First-principles data

| Compound | Symmetry | Case | Theory | Result | expt. |
|---|---|---|---|---|---|
| B2NP | P3m1 | - | DFT-PBE | volume 9 A^3/atom | - |
| Fe3 Ni2 Pd1 | No. 12 | (001) plane strained biaxially by +1% | DFT-PBEsol | lattice parameter a 10.82 angstrom; cell length b 2.612 angstrom; unit-cell parameter c 5.159 angstrom; crystal density 9.195 g/cm³; average nearest-neighbour interatomic distance 2.471 angstrom; shortest Pd nearest-neighbour distance 2.575 angstrom | - |
| Zn5S4Se | R3m | - | DFT-PBE | theoretical minimum direct energy gap 1.667 eV | - |
| HfNbCN | R3m | - | DFT-r2SCAN | volume 11 A^3/atom | - |
| TaAs | I41md | - | PET-OMat-S (machine-learned potential) | volume 18 A^3/atom | - |
| H2 Ni1 O2 | No. 164 | - | rev-vdW-DF2 | lattice parameter a 3.143 angstrom; unit-cell parameter c 4.445 angstrom; crystal density 4.049 g/cm³; average nearest-neighbour interatomic distance 1.198 angstrom; shortest Ni nearest-neighbour distance 2.071 angstrom; d_max from Ni to its first coordination shell 2.071 angstrom | a = 3.117 Å (brucite type), density 3.946 g/cm³ (β) |
| tetragonal silver indium sulfide | - | (110) plane strained biaxially by -3% | r²SCAN+rVV10 | hole conductivity effective mass (directional harmonic mean) 0.383 m_e | - |
| Cs1 In1 S2 | No. 140 | - | DFT-r2SCAN | softest optical mode frequency at q = 0 (negative if unstable) 44.41 cm^-1; orientationally averaged electronic relative permittivity ε_r,∞ 4.295; long-wavelength index of refraction (isotropic average) 2.072; birefringence n_∥ − n_⊥ relative to the optic axis 0.273 | - |
| Ga3 P1 Sb2 | No. 139 | - | DFT-PBE | electronic DOS in a window of about ±0.2 eV centered on the Fermi energy 0.480 states/eV per atom | - |
| CuPt-ordered InGaAs2 | R3m | - | SevenNet-0+D3(BJ) (machine-learned potential) | polycrystalline shear modulus in the Voigt-Reuss-Hill approximation 18.57 GPa; E_VRH 50.10 GPa; c11 83.38 GPa; c12 42.57 GPa; c13 38.91 GPa; c33 90.44 GPa | - |
| Ga1 In1 O3 | No. 161 | shear strain of +3.6% between the [1-100] and [11-20] directions | DFT-PBEsol | theoretical minimum direct energy gap 1.702 eV | unstrained Ga1 In1 O3 (β-Ga2O3 type, C2/m): band gap 3.3 eV (approximate) |
| zinc-blende aluminum phosphide | - | +2.4% (110) biaxial strain, out-of-plane dimension fixed | SevenNet-l3i5+D3(BJ) (machine-learned potential) | softest optical mode frequency at q = 0 (negative if unstable) 379.9 cm^-1 | - |
| Bi1 Hf2 K1 O6 | No. 38 | initial symmetry: Cm (No. 8) | DFT-r2SCAN | theoretical bandgap energy 3.9 eV | - |
| TiMo3Fe8 | P3m1 | - | PET-OMat-S (machine-learned potential) | c44 74.29 GPa | - |
| TaNb4C5 | Amm2 | - | DFT-PBEsol | volume 11 A^3/atom | - |
| Al1 Ga2 N3 | No. 156 | - | DFT-PBEsol | B_0 193 GPa | - |